Computed values

CoNi3Be4 in Im-3m
functional: r2SCAN
ρph(300 K) along the best-conducting direction (r2SCAN): 3.67 micro-ohm cm
resistivity anisotropy ρ_max/ρ_min (r2SCAN): 1.00
phonon-limited resistivity at 77 K from the Ziman formula (r2SCAN): 0.24 micro-ohm cm
temperature coefficient of resistivity (TCR) due to electron-phonon scattering at room temperature, calculated with r2SCAN: 0.456 % per K
r2SCAN Drude scattering time τ at room temperature: 50.0 fs
intraband plasma energy at the r2SCAN level: 5.17 eV

CF2Th2 in P-3m1
functional: r2SCAN
formation enthalpy: -2.4 eV per atom

CaN2Sn in R-3m, temperature: 300
functional: r²SCAN+rVV10
highest principal lattice thermal conductivity (LTC) at room temperature from an r2SCAN phonon BTE calculation: 19.94 W/(m K)
Tr(κL)/3 of the isotopically pure material at room temperature (BTE, r2SCAN functional): 18.62 W/(m K)
Γ_4ph/Γ_total of heat-carrying phonons at room temperature (r2SCAN, BTE): 3.7 %
phonon mean free path at 50% cumulative lattice thermal conductivity at room temperature (BTE, r2SCAN): 39.6 nm
r2SCAN phonon thermal conductivity in the a direction at room temperature from Boltzmann transport theory: 19.94 W/(m K)
κL along b at room temperature (r2SCAN, phonon BTE): 19.94 W/(m K)

Pb3Cd2O8 in P63mc, temperature: 900, bands: hse06, carriers: electrons, doping: 19
functional: AMSET without the carriers' screening of phonons (r²SCAN's bands fitted to HSE06's, with spin-orbit coupling)
μe (AMSET, 900 K): 32 cm²/Vs
electron drift mobility along the second-best axis at T = 900 K from AMSET: 34 cm²/Vs
polar optical phonon (POP) fraction of intrinsic electron scattering at 900 K: 99 %
inverse electron lifetime due to polar phonons in the impurity-free crystal at 900 K: 238.6 per ps
electron mobility at n = 10¹⁹ cm⁻³ and 900 K (AMSET): 29 cm²/Vs
electrical conductivity σ calculated with AMSET for 10¹⁹ cm⁻³ electron doping at 900 K: 46 S/cm

Nb2PdTe6 (20-1) in C2/m
functional: r²SCAN+rVV10
surface energy: 0.2 J/m^2

Ta2VO6 in P42/mnm, temperature: 300
functional: Boltzmann equation in r²SCAN+U
remark: without scattering by spins
isotropically averaged lattice contribution to the thermal conductivity at room temperature (DFT+U, r2SCAN functional): 9.70 W/(m K)
lattice thermal conductivity along the least conductive direction at room temperature (BTE, r2SCAN+U): 8.93 W/(m K)
κL,max/κL,min at room temperature from the r²SCAN+U phonon BTE: 1.13

Ba4PdSb2 in I-42d
functional: r2SCAN
density ρ: 5.40 g/cm3
ΔE vs. competing phases: 42 meV atom⁻¹
atomisation energy per atom: 3.54 eV per atom

KMn2Bi2 in I4/mmm
functional: phonons alone in PBEsol, with the spins held in order, at 300 K
intrinsic (phonon-limited) resistivity ρ at room temperature: 223.87 micro-ohm cm
mean free path of conduction electrons at room temperature limited by lattice vibrations alone: 3.8 nm

Cd2O5Te in C2/c
functional: r2SCAN
density ρ: 6.97 g/cm3
ΔE vs. competing phases: 13 meV atom⁻¹
atomisation energy per atom: 3.58 eV per atom

Ga4GeSe4 in Pa-3
functional: r²SCAN, on the structure from HSEsol
electronic contribution to the dielectric constant (r2SCAN): 8.83

In3Li3NiPt3SnTi4 in Cm
functional: HSE06
computed electronic band gap: 1.0 eV

AsPt4Te2 (0001) in R3m
functional: r²SCAN+D4
surface energy: 0.2 J/m^2